Mg3ZnO4 (Cmmm), +2.4% biaxial strain in the (001) plane by AM05 => elastic strain energy 11.52 meV/atom, mean biaxial stress (tension positive) 7.883 GPa